Computed values

Calculations on C on O's site next to Ti on Ga's site in β-Ga2O3 (space group C2/m) (charge 0, spin 1/2, on the Ga site with 6 O at a mean 2.00 Å and the O site with 3 Ga at a mean 1.87 Å, about Cs symmetry, nucleus: O with 3 Ga at 1.84 to 1.96 Å, 3.02 Å from the atom with the most spin) with HSE06 (remark: this charge is never the stable one) yield an a_iso(¹⁷O) of -8.76 MHz, an axial component of the ¹⁷O hyperfine tensor, (A∥ − A_iso)/2 of -3.85 MHz, a ¹⁷O quadrupole coupling constant of 6.49 MHz, a quadrupolar asymmetry parameter η_Q of 0.00, a site spin magnetisation (Voronoi-cell integration) of 0.027 electrons and a s-orbital spin population in the atom's PAW sphere of 0.001 electrons.
Calculations on the second intermediate in the aqueous cleavage of the Si-O bond of Si(OSiH3)2(OH)-OH (a cluster model of SiO2) by HO2⁻ (keeping its O-O bond) (3 further explicit waters, etchant at 1 mol/L, associative path; at this point: adduct) with ωB97M-V/SMD//B3LYP-D4 yield a bond order (Wiberg) of the Si–O linkage to the departing fragment of 0.34, a charge of the central Si in Knizia's intrinsic atomic orbital scheme of 1.86 e and a charge of the departing O atom in the intrinsic atomic orbital basis of -0.74 e.
Calculations on HCOOH* → HCOO* + H* on Mo(110) precovered with 10.7 CO/nm² (in-plane cell area 1.12 nm²) with optB88-vdW//rev-vdW-DF2 (remark: the same calculation in rev-vdW-DF2 missed its lab check on clean surfaces' barriers; any barrier to entering the layer is left out) yield an E_TS − E(gas-phase reactant) of 0.16 eV.
With r2SCAN+rVV10, we obtain for a single Y adatom on one-layer WS₂ (remark: this method missed its lab check on metal adatoms) an adsorption energy referenced to the isolated gas-phase atom (negative if bound) of -1.966 eV.
Calculations on Hf(NH2)Cp adsorbed on Hf/N-terminated HfN(100) with optB88-vdW//rev-vdW-DF2 (remark: the same calculation in rev-vdW-DF2 missed its lab check) yield an E_form using solid Hf and CH₄, NH₃ and H₂ gases as references of 2.62 eV.
With HSE06, we obtain for an As vacancy near the interface of pseudomorphic In0.5Ga0.5As on InP(001) (9.6 Å into the In0.5Ga0.5As from interface 2, at a site bonded to 2 Ga + 2 In) (remark: one site in one model) a spin-only total magnetic moment of the supercell, charge state +1 of 0.00 μ_B and a smallest In-In interatomic distance across the vacant site (charge state +1) of 3.05 Å.
Calculations on an O atom (bonded to 1 Ga and 2 Zn; to 1 In, 1 Ga and 2 Zn without the defect; 3.09 Å from the defect) at an O vacancy holding two H (charge +2; as one H on metal and a hydroxyl; the missing O was bonded to 3 In and 1 Zn; nearest metals Zn at 1.9 Å, In at 2.1 Å, In at 2.2 Å, Ga at 3.7 Å and In at 3.8 Å) in amorphous 2:1:2 indium-gallium-zinc oxide with LAK on r2SCAN geometries (remark: such values missed their lab check; a learned potential made the glass; the sign means little, as η is near 1) yield a C_Q(¹⁷O) of -2.16 MHz.
With PBEsol on rescaled r2SCAN geometries, we obtain for interstitial H paired with Co substituting for Cu in Cu (space group No. 225) (supercell of 108 sites, pair distance 1.63 Å, 3 shared host neighbours, H with 3 neighbouring Cu) (remark: not checked against measurements; the functionals find different magnetic states) a binding energy (positive for attraction) of 0.040 eV.
Calculations on a Zn atom (neighbours O at 1.91, 1.95 and 2.07 Å; H at 1.65 Å; nearest metal Zn at 2.72 Å; 1.65 Å from the defect) at an O vacancy with one H 2.8 Å away (charge -1; as H on metal; the missing O was bonded to 2 In, 1 Ga and 1 Zn; the metals nearest to the vacant site are In at 1.5 Å, In at 2.1 Å, Zn at 2.2 Å, Ga at 2.2 Å and Ga at 3.4 Å) in amorphous In-Ga-Zn oxide (In:Ga:Zn = 3:1:2) with r²SCAN (remark: not checked against measurements; a learned potential made the glass; metals trap two of the electrons, and in HSE06 such forms are almost never as stable as charge +1; without the cell's charged background, about 0.2 eV higher per unit of positive charge; with the core hole its sign may differ) yield an initial-state zinc 1s core-electron binding energy minus its mean value in the film without defects of -0.11 eV and a change in the atom's initial-state Zn 1s binding energy on introducing the defect of 0.33 eV.
Calculations on cubic BN (F-43m) with Si at 3.12% of the B positions and a dopant density of 2.7 × 10²¹ /cm³ (neutral dopants in a periodic supercell, undoped r2SCAN lattice parameters, without SOC) with TASK on r2SCAN geometries (remark: not checked against measurements) yield an E_F relative to the CB edge (undoped host, equal number of excess electrons, jellium countercharge) of 0.790 eV.
Calculations on a CuInP2S6-type monolayer of AgAlP2S6 (relaxed from a polar start, dipole pointing up) with GGA-PBEsol (remark: not checked against measurements; it has no polar well) yield an in-plane lattice constant of 5.975 Å, a distance between the top and bottom atomic planes of 3.23 Å and a step in the planar-averaged electrostatic potential, upper vacuum minus lower of 0.000 V.
With r2SCAN-D4/SMD//B3LYP-D4, we obtain for the cleavage of the Sn–O bond by aqueous HF₂⁻ in the Sn(OH)₃-OSn(OH)₃ cluster model of SnO₂ (extra explicit H2O: 2, etchant: 1 mol/L, path: alternative to lowest found, mechanism: metal binds incoming group first) (remark: this method missed its lab check; the metal has fewer neighbors than in many solids, so may react far more easily than its film; the metal may hold too few waters; ωB97M-V's barriers on metals are below measured ones; forms with a further bridge, which can be much lower, were left out) a ΔG‡ at 25 °C (maximum rise in G from the reactants or any prior minimum) of 56.9 kJ mol⁻¹.